According to LDA, Ti8C3N2 (C2/m) has an average DOS within approximately ±0.4 eV of the Fermi level of 0.484 states/eV per atom.
According to HISS, a neutral Al vacancy in Cu3AlTe4 (I-42m) (32-atom cell) has an average DOS within approximately ±0.4 eV of the Fermi level of 0.531 states/eV per atom.
According to PBEsol, Hf2GaN (P63/mmc) has an average DOS within approximately ±0.4 eV of the Fermi level of 0.308 states/eV per atom.
At the HSE06 level, Sb at the Nb position (next to 2 C and 4 N) in TiNb3C2N2 (I4/mmm) (1 in 12) shows an average DOS within approximately ±0.4 eV of the Fermi level of 0.300 states/eV per atom.
At the PBEsol level, LaRhSi3 (I4mm) shows an average DOS within approximately ±0.4 eV of the Fermi level of 0.341 states/eV per atom.
According to HSE06, a neutral Mg vacancy in MgAu4CuAl2 (R-3m) (32-atom cell) has an average DOS within approximately ±0.4 eV of the Fermi level of 0.242 states/eV per atom.
At the LDA level, SrAgVTe3 (P21/m) shows an average DOS within approximately ±0.4 eV of the Fermi level of 0.571 states/eV per atom, a spin polarization around the Fermi energy of 86.80 % and a largest local spin magnetic moment μ_spin of 1.987 Bohr magnetons.
At the optB88-vdW level, Al at the Ga position (11-fold site) in CoGa2 (P21/m) (1 in 24) shows an average DOS within approximately ±0.4 eV of the Fermi level of 0.417 states/eV per atom.
According to PBEsol, a neutral In-on-Al antisite (site 2 of 4) in In2Al2N3P (Pm) (32-atom cell) has an average DOS within approximately ±0.4 eV of the Fermi level of 0.055 states/eV per atom.
According to HSE06, Mg at the Si position in L12 Ni3Si (1 in 8) has an average DOS within approximately ±0.4 eV of the Fermi level of 0.523 states/eV per atom.
According to PBEsol, a neutral Ni-on-Pt antisite in FePtPd3Ni3 (P-4m2) (32-atom cell) has an average DOS within approximately ±0.4 eV of the Fermi level of 1.232 states/eV per atom, a spin polarization around the Fermi energy of -51.37 %, a net μ_spin per cell of 25.89 Bohr magnetons and a largest local spin magnetic moment μ_spin of 3.175 Bohr magnetons.
According to optPBE-vdW, VMoCu10 (C2/m) (remark: doubtful) has an average DOS within approximately ±0.4 eV of the Fermi level of 0.786 states/eV per atom, a spin polarization around the Fermi energy of 14.86 % and a largest local spin magnetic moment μ_spin of 1.881 Bohr magnetons.
According to optPBE-vdW, a neutral O interstitial in VCr2AlB4 (Pmmm) (32-atom cell) has an average DOS within approximately ±0.4 eV of the Fermi level of 0.368 states/eV per atom.
At the HSE06 level, Ca4Al2N (I41/amd) shows an average DOS within approximately ±0.4 eV of the Fermi level of 0.265 states/eV per atom.
According to PBEsol, Cu at the Ge position (4-fold site) in Sr2Ir4InGe3 (C222) (1 in 9) has an average DOS within approximately ±0.4 eV of the Fermi level of 0.401 states/eV per atom.
According to vdW-DF-cx, a neutral Al vacancy (site 1 of 2) in Ti2TaRu6Al3 (P-3m1) (36-atom cell) has an average DOS within approximately ±0.4 eV of the Fermi level of 0.749 states/eV per atom.
At the optPBE-vdW level, a neutral Cu-on-Rh antisite in Rh2Cu (P-3m1) (27-atom cell) shows an average DOS within approximately ±0.4 eV of the Fermi level of 1.204 states/eV per atom.
According to vdW-DF2, a neutral Zr vacancy in Zr2PtGe2 (P4/mbm) (30-atom cell) (remark: doubtful: the average over energy may be far from the value at the Fermi level itself, and can even change the other way) has an average DOS within approximately ±0.4 eV of the Fermi level of 0.499 states/eV per atom.
According to PBEsol, Se substituting for O in rutile VO2 (P42/mnm) (6.25% Se) has an average DOS within approximately ±0.4 eV of the Fermi level of 0.500 states/eV per atom, a spin polarization around the Fermi energy of 37.93 %, a net μ_spin per cell of 3.791 Bohr magnetons and a largest local spin magnetic moment μ_spin of 1.037 Bohr magnetons.
According to r2SCAN, a neutral Pt-on-Se antisite (site 3 of 5) in Pt4SSe5Te2 (P1) (24-atom cell) has an average DOS within approximately ±0.4 eV of the Fermi level of 0.217 states/eV per atom.
At the rev-vdW-DF2 level, Cd at the Ga position in GaSn2Sb (I-42d) (1 in 8) shows an average DOS within approximately ±0.4 eV of the Fermi level of 0.161 states/eV per atom.
At the WC level, Mg4IrRh3 (R-3m) shows an average DOS within approximately ±0.4 eV of the Fermi level of 0.807 states/eV per atom.
At the PBEsol level, Mg2NiCu3 (R-3m) shows an average DOS within approximately ±0.4 eV of the Fermi level of 0.403 states/eV per atom.
At the BEEF-vdW level, Ga at the B position in Mn2Co21B6 (Fm-3m) (1 in 6) shows an average DOS within approximately ±0.4 eV of the Fermi level of 1.173 states/eV per atom, a spin polarization around the Fermi energy of -44.50 %, a net μ_spin per cell of 30.89 Bohr magnetons and a largest local spin magnetic moment μ_spin of 3.203 Bohr magnetons.